Calculated properties

When Cs2PbSbH (P21/m) is calculated with DFT-PBEsol (remark: doubtful: the gap is so narrow that the bands may be inverted), the hole mass (harmonic mean over directions) is 0.498 m_e.
We ran DFT (r2SCAN) on Y2Pt3PdGa4 (P-4m2) and found that its lattice constant a is 4.160 Å and its lattice constant c is 10.59 Å.
When CoPtCu12 (R-3) is calculated with MACE-MPA-0 (machine-learned potential) (remark: not the ground state), the formation energy is 0.01 eV/atom.
We ran DFT-PBEsol on NiAuSnSb (P3m1) and found that its elastic constant C13 is 76.76 GPa, its elastic constant C33 is 184.0 GPa, its elastic constant C44 is 40.08 GPa, its Poisson's ratio (Hill average) is 0.343, its longitudinal speed of sound in a polycrystal is 3.888 km/s and its transverse speed of sound in a polycrystal is 1.901 km/s.